r2SCAN meta-GGA gives terbium rhodium silicide (TbRh2Si2) in I4/mmm, no. 139 a bulk modulus of 166 GPa.